Computed values

tetragonal TlSe in I4/mcm by r2SCAN+rVV10 -> shear modulus 15 GPa, Young's modulus 40 GPa
Hg₂Cd₂ZnSe₅ in I-4m2 by r2SCAN+rVV10 -> shear modulus 15 GPa, Young's modulus 42 GPa
Zr₄CuGe in I422 by r2SCAN meta-GGA -> shear modulus 42 GPa, Young's modulus 112 GPa
Zr4CoCu in P4/mcc by DFT-LDA -> shear modulus 23 GPa, Young's modulus 66 GPa
MgBe₂As₂ in P-3m1 by r2SCAN+rVV10 -> shear modulus 54 GPa, Young's modulus 132 GPa
Mg₁₅AuHf₈O₃₂ in P1 by r2SCAN meta-GGA -> shear modulus 63 GPa, Young's modulus 163 GPa
SmAgSi in P-62m by r2SCAN meta-GGA -> shear modulus 52 GPa, Young's modulus 131 GPa
B20 RuGe in P213 by DFT (PBEsol) -> shear modulus 90 GPa, Young's modulus 234 GPa
Ni₅GeP in P4/mmm by r2SCAN meta-GGA -> shear modulus 80 GPa, Young's modulus 212 GPa
Zr₁₆PdAs₁₅ in Im-3m by r2SCAN meta-GGA -> shear modulus 67 GPa, Young's modulus 170 GPa
ZrCuSiAs in P4/nmm by r2SCAN meta-GGA -> shear modulus 83 GPa, Young's modulus 205 GPa
Ta2WOs in Fm-3m by r2SCAN meta-GGA -> shear modulus 144 GPa, Young's modulus 370 GPa